First-principles data

monoclinic K2Mn3Br8 [C2/m, #12] was studied in r²SCAN+U+rVV10 shifted to the HSE06 gap, where its refractive index at 589 nm (nearly perpendicular to the bc plane) equals 1.81, its refractive index at 589 nm (at 4° from c) equals 1.83 and its refractive index at 589 nm (along b) equals 1.83.